{"compound": "PtNi₃O₈", "space_group": "P3̄m1, #164", "method": "r²SCAN+rVV10", "mixing enthalpy with respect to P3̄m1 NiO₂ and P3̄m1 PtO₂ [meV per atom]": 24.04}